First-principles data

wurtzite ZnO, Au incorporated on the Zn sublattice, defect charge +1, Au in a relaxed off-site position, scattering by free carriers excluded, 1e20 defects per cm³, at 300 K within the RTA; r²SCAN + T-matrix and Boltzmann transport (remark: this method missed its lab check on dopants that give free carriers; the defect's scattering is probably a little low; sensitive to a small gap between the defect's levels); 50% accumulation frequency of the lattice thermal conductivity: 2.4 THz; cutoff phonon mean free path for 50% accumulation of κ$_{lat}$: 37 nm
4H-SiC, Fe incorporated on the C sublattice, 4H polytype, quasi-cubic (k) C site, charge +1, 1 unpaired electron, Fe relaxed off the site, like an interstitial beside a vacancy, no free-carrier scattering, 1e20 defects/cm³, 300 K, relaxation-time approximation; r²SCAN + T-matrix and Boltzmann transport (remark: this method missed its lab check on dopants that give free carriers; the defect's scattering is probably a little low; leaves out scattering by the defect's spin or reorientation; may not be converged in the phonon mesh); 50% accumulation frequency of the lattice thermal conductivity: 2.1 THz; cutoff phonon mean free path for 50% accumulation of κ$_{lat}$: 2000 nm
bixbyite In2O3 in Ia-3, Y on In's site, C2-symmetric In site, charge +2, no free-carrier scattering, 1e20 defects/cm³, 300 K, relaxation-time approximation; HSE06 (partly with r²SCAN force constants) + T-matrix and Boltzmann transport (remark: the same calculation in r2SCAN missed its lab check on dopants that give free carriers; the defect's scattering is probably a little low); 50% accumulation frequency of the lattice thermal conductivity: 1.4 THz; cutoff phonon mean free path for 50% accumulation of κ$_{lat}$: 110 nm
wurtzite GaN in P63mc, interstitial Cl, charge +1, no free-carrier scattering, 1e20 defects/cm³, 300 K, relaxation-time approximation; HSE06 (partly with r²SCAN force constants) + T-matrix and Boltzmann transport (remark: the same calculation in r2SCAN missed its lab check on dopants that give free carriers; the defect's scattering is probably a little low; rough, as a distortion around the defect is nearly unstable); 50% accumulation frequency of the lattice thermal conductivity: 4.1 THz; cutoff phonon mean free path for 50% accumulation of κ$_{lat}$: 78 nm
C in Fd$\bar{3}$m, No. 227, Co at a substitutional site, RTA at 300 K, q = -2, S = 3/2, n$_{def}$ = 1×10²⁰ cm⁻³, without phonon–carrier scattering; r²SCAN + T-matrix and Boltzmann transport (remark: this method missed its lab check on dopants that give free carriers; leaves out scattering by the defect's spin or reorientation); 50% accumulation frequency of the lattice thermal conductivity: 5.4 THz; cutoff phonon mean free path for 50% accumulation of κ$_{lat}$: 740 nm
wurtzite InN, La incorporated on the In sublattice, defect charge q = 0, n$_{def}$ = 1 × 10^20 cm^-3, T = 300 K, RTA solution; PBEsol (partly with r²SCAN force constants) + T-matrix and Boltzmann transport (remark: the same calculation in r2SCAN missed its lab check; the host's gap nearly or wholly closes in this functional); 50% accumulation frequency of the lattice thermal conductivity: 2.8 THz; cutoff phonon mean free path for 50% accumulation of κ$_{lat}$: 180 nm
zinc-blende InP in F-43m, interstitial Al, charge +2, 1 unpaired electron, no free-carrier scattering, 1e20 defects/cm³, 300 K, relaxation-time approximation; r²SCAN + T-matrix and Boltzmann transport (remark: this method missed its lab check on dopants that give free carriers; the defect's scattering is probably a little low; leaves out scattering by the defect's spin or reorientation); 50% accumulation frequency of the lattice thermal conductivity: 1.1 THz; cutoff phonon mean free path for 50% accumulation of κ$_{lat}$: 700 nm
diamond cubic Si in Fd$\bar{3}$m, No. 227, Co in an interstitial position, RTA at 300 K, q = +1, S = 2/2, n$_{def}$ = 1×10²⁰ cm⁻³, without phonon–carrier scattering; HSE06 (partly with r²SCAN force constants) + T-matrix and Boltzmann transport (remark: the same calculation in r2SCAN missed its lab check on dopants that give free carriers; leaves out scattering by the defect's spin or reorientation); 50% accumulation frequency of the lattice thermal conductivity: 1.7 THz; cutoff phonon mean free path for 50% accumulation of κ$_{lat}$: 1400 nm
alpha-Ga2O3 in R-3c, Mg on Ga's site, charge +1, no free-carrier scattering, 1e20 defects/cm³, 300 K, relaxation-time approximation; PBEsol (partly with r²SCAN force constants) + T-matrix and Boltzmann transport (remark: the same calculation in r2SCAN missed its lab check on dopants that give free carriers; the defect's scattering is probably a little low); 50% accumulation frequency of the lattice thermal conductivity: 2.4 THz; cutoff phonon mean free path for 50% accumulation of κ$_{lat}$: 59 nm
α-Al$_2$O$_3$, N in an interstitial position, +3 charge state, 1 × 10²⁰ defects per cm³, at 300 K within the relaxation time approximation, excluding scattering by free carriers; HSE06 (partly with r²SCAN force constants) + T-matrix and Boltzmann transport (remark: the same calculation in r2SCAN missed its lab check on dopants that give free carriers; the defect's scattering is probably a little low); 50% accumulation frequency of the lattice thermal conductivity: 3.8 THz; cutoff phonon mean free path for 50% accumulation of κ$_{lat}$: 68 nm